Calculations on Ag4Au4Ge [I4/mmm, tetragonal] with r2SCAN yield an unscreened plasma energy of the conduction electrons of 5.99 eV, a smallest principal Drude plasma energy ħω_p of 5.93 eV, a plasmonic FOM (−Re ε/Im ε) at 633 nm of 1.6, a solar absorptance at zero transmittance of 24 %, a visible light transmittance of a 10 nm film of 35 % and a hyperbolic bandwidth of 0.00 eV. With r2SCAN, we obtain for Na2Al2Si3O10·3H2O [Cc, monoclinic] a dE_g/dP of 94.2 meV/GPa, a theoretical slope of Eg versus the natural logarithm of volume of -4.51 eV, a theoretical aV (lowest direct gap) of -4.38 eV and an incompressibility K of 47.9 GPa. With r²SCAN+U, we obtain for Mg14CoFeO16 [Pmmm, orthorhombic] a ⟨V_Bader⟩(Mg) of 4.5 Å^3, a ⟨V_Bader⟩(Co) of 8.7 Å^3, a ⟨V_Bader⟩(Fe) of 8.9 Å^3 and a ⟨V_Bader⟩(O) of 13.7 Å^3. Calculations on CoGe3 [I4_1/acd, tetragonal] with r2SCAN yield a magnetization M of 0.00 μB per atom. Calculations on Ca3Al4Si2 [C2/m, monoclinic] with r2SCAN yield a dNN(Al–Si) of 2.44 Å and a dNN(Ca–Al) of 3.21 Å. With r2SCAN, we obtain for LaIrSi [P6_3/mmc, hexagonal] an ε2^inter(0.5 eV) of 48, an ε2^inter(0.75 eV) of 51, an ε2^inter(1 eV) of 42, an ε2^inter(1.25 eV) of 24, an ε2^inter(1.5 eV) of 15 and an ε2^inter(2 eV) of 14. Calculations on YWN3 [Cmcm] with r2SCAN yield an yttrium electric field gradient (Vzz) of -5.79 ×10²¹ V/m², an Y quadrupolar asymmetry parameter ηQ of 0.12, a tungsten electric field gradient (Vzz) of -28.6 ×10²¹ V/m² and a W quadrupolar asymmetry parameter ηQ of 0.33. Calculations on Rb2SrBe2H8 [R-3m, rhombohedral] with HSE06 yield a theoretical bandgap energy of 5.40 eV. With r²SCAN+rVV10, we obtain for BaSr2LaSe4 [P2/m] a partial DOS of Ba 5d states at EF per eV and Ba atom of 0.37, a partial DOS of Sr 4d states at EF per eV and Sr atom of 0.29, a partial DOS of La 5d states at EF per eV and La atom of 0.98, a partial DOS of La 4f states at EF per eV and La atom of 0.14 and a partial DOS of Se 4p states at EF per eV and Se atom of 0.036. Calculations on Cs2KLuSb2 [Ibam, orthorhombic] with r²SCAN+rVV10 yield an effective mass of electrons of 0.87 m0. Calculations on CsFeInCl6 [C2, monoclinic] with r²SCAN+U+rVV10 yield a hole mass along the a-axis of 4.5 m0. With r²SCAN+U, we obtain for LiTl2UCl6 [P2_1/c, monoclinic] a theoretical lowest direct bandgap of 2.05 eV and a theoretical SOC-corrected band gap of 1.51 eV. With r²SCAN+rVV10, we obtain for NiMnTe4 [P2/m, monoclinic] a magnitude of the Mn quadrupole coupling constant of 8.63 MHz and a highest Mn NQR frequency of 2.36 MHz. With r2SCAN, we obtain for Pd3Ga7 [Im-3m, cubic] a ⟨V_Bader⟩(Pd) of 19.0 Å^3 and a ⟨V_Bader⟩(Ga) of 16.0 Å^3. Calculations on La2Ni2Al3 [C2/m, monoclinic] with r2SCAN yield a hyperbolic bandwidth of 0.00 eV and an avg. Im ε_inter for λ from 800 to 2500 nm of 40. Calculations on Ta4Fe5Zn [P4/mmm, tetragonal] with r2SCAN yield an average volume per atom of 13.9 A^3/atom. With r2SCAN, we obtain for MgRh2In [P4/mmm] an average QTAIM charge of Mg of 1.60 e, an average QTAIM charge of Rh of -1.07 e and an average QTAIM charge of In of 0.54 e. Calculations on Zr6PtZn5 [Immm, orthorhombic] with r2SCAN (remark: metallic, and in good metals electrons carry most of the heat) yield a B/G ratio of 3.39, a vl of 4.59 km s⁻¹, a transverse sound velocity of 2.11 km s⁻¹, a mean sound velocity vm of 2.38 km s⁻¹, a Debye temperature TD of 268 K and a minimum phonon thermal conductivity of 0.70 W/m-K. With r2SCAN, we obtain for SmNiGe2 [Cmcm, orthorhombic] a bulk modulus K of 108 GPa. Calculations on SrNiCuAl5 [Imm2, orthorhombic] with r2SCAN yield an elastic constant C44 of 59.4 GPa, an elastic constant C55 of 63.1 GPa and an elastic constant C66 of 78.8 GPa. With r²SCAN+rVV10, we obtain for AgScNpSe4 [Imma] a VB1–VB2 splitting in the spin channel of the VBM of 0.02 eV. Calculations on Sc8CP3Te4 [R-3m, rhombohedral] with r2SCAN yield an optical absorption per unit volume of a small spherical particle in water between 400 and 700 nm of 10 μm²/μm³ and an optical absorption per unit volume of a small spherical particle in water between 700 and 1350 nm of 6.9 μm²/μm³. Calculations on ScHf3Mo8 [R3m, rhombohedral] with r2SCAN yield an elastic constant C11 of 293 GPa, an elastic constant C12 of 151 GPa, an elastic constant C13 of 147 GPa, an elastic constant C33 of 297 GPa, an elastic constant C44 of 65.0 GPa and an elastic constant C14 of -6.9 GPa. With r2SCAN, we obtain for Sc3AuC [Pm-3m, cubic] a scandium electric field gradient (Vzz) of -11.2 ×10²¹ V/m², a Sc quadrupolar asymmetry parameter ηQ of 0.00, a magnitude of the Sc quadrupole coupling constant of 59.6 MHz, a highest Sc NQR frequency of 12.8 MHz, a gold electric field gradient (Vzz) of 0.00 ×10²¹ V/m² and a carbon electric field gradient (Vzz) of 0.00 ×10²¹ V/m².